[r2SCAN] rhombohedral yttrium oxyfluoride, Zn interstitial: distance from the Zn atom to its nearest neighbour, O (charge +2) = 1.90 Å
[r2SCAN] rutile TiO2 (space group P42/mnm), interstitial Zn: distance from the Zn atom to its nearest neighbour, O (charge +1) = 1.88 Å
[HSE06] cubic dysprosium(III) oxide, Zn interstitial: distance from the Zn atom to its nearest neighbour, O (charge +2) = 1.90 Å, distance from the Zn atom to its nearest neighbour, O (charge 0) = 1.94 Å, distance from the Zn atom to its nearest neighbour, O (charge -1) = 2.04 Å, distance from the Zn atom to its nearest neighbour, O (charge -2) = 2.06 Å
[r2SCAN] YAG (Y3Al5O12) (space group Ia-3d), Zn on Al's site, on the 24d site with 4 O neighbours at a mean 1.77 Å (remark: this charge state isn't settled): distance from the Zn atom to its nearest neighbour, O (charge +2) = 1.78 Å, displacement of the Zn atom from the lattice site (charge +2) = 0.99 Å, distance from the Zn atom to its nearest neighbour, O (charge 0) = 1.87 Å, displacement of the Zn atom from the lattice site (charge 0) = 0.02 Å
[DD-RSH-CAM] ferroelectric LN, Zn substituting for Nb: distance from the Zn atom to its nearest neighbour, O (charge +3) = 1.87 Å, displacement of the Zn atom from the lattice site (charge +3) = 1.96 Å, distance from the Zn atom to its nearest neighbour, O (charge +2) = 1.85 Å, displacement of the Zn atom from the lattice site (charge +2) = 1.06 Å, distance from the Zn atom to its nearest neighbour, O (charge +1) = 1.90 Å, displacement of the Zn atom from the lattice site (charge +1) = 0.68 Å
[HSE06] ferroelectric LiTaO3 (space group R3c), Zn on Ta's site (remark: this charge state isn't settled): distance from the Zn atom to its nearest neighbour, O (charge +3) = 1.86 Å, displacement of the Zn atom from the lattice site (charge +3) = 1.75 Å, distance from the Zn atom to its nearest neighbour, O (charge +2) = 1.84 Å, displacement of the Zn atom from the lattice site (charge +2) = 1.06 Å, distance from the Zn atom to its nearest neighbour, O (charge -3) = 2.01 Å, displacement of the Zn atom from the lattice site (charge -3) = 0.03 Å
[DD-RSH-CAM] alpha-Al2O3 (space group R-3c), interstitial Zn: distance from the Zn atom to its nearest neighbour, O (charge +2) = 1.97 Å, distance from the Zn atom to its nearest neighbour, O (charge 0) = 2.06 Å, distance from the Zn atom to its nearest neighbour, O (charge -2) = 1.96 Å, distance from the Zn atom to its nearest neighbour, O (charge -4) = 1.96 Å
[DD-RSH-CAM] tungstic oxide (WO3) (space group #14), Zn interstitial: distance from the Zn atom to its nearest neighbour, O (charge +2) = 2.09 Å, distance from the Zn atom to its nearest neighbour, O (charge +1) = 2.11 Å
[r2SCAN] sinoite (disilicon dinitride oxide), Zn substituting for Si (remark: this charge state isn't settled): distance from the Zn atom to its nearest neighbour, O (charge +2) = 1.79 Å, displacement of the Zn atom from the lattice site (charge +2) = 1.30 Å, distance from the Zn atom to its nearest neighbour, O (charge -1) = 1.85 Å, displacement of the Zn atom from the lattice site (charge -1) = 0.16 Å, distance from the Zn atom to its nearest neighbour, O (charge -2) = 1.89 Å, displacement of the Zn atom from the lattice site (charge -2) = 0.09 Å
[r2SCAN] B-Ta2O5 (space group C2/c), Zn on Ta's site (remark: this charge state isn't settled): distance from the Zn atom to its nearest neighbour, O (charge +3) = 1.83 Å, displacement of the Zn atom from the lattice site (charge +3) = 1.47 Å
[DD-RSH-CAM] α-quartz GeO2 (space group P3121), Zn on Ge's site (remark: this charge state isn't settled): distance from the Zn atom to its nearest neighbour, O (charge +4) = 1.97 Å, displacement of the Zn atom from the lattice site (charge +4) = 2.49 Å, distance from the Zn atom to its nearest neighbour, O (charge +3) = 1.82 Å, displacement of the Zn atom from the lattice site (charge +3) = 2.28 Å, distance from the Zn atom to its nearest neighbour, O (charge +2) = 1.82 Å, displacement of the Zn atom from the lattice site (charge +2) = 1.96 Å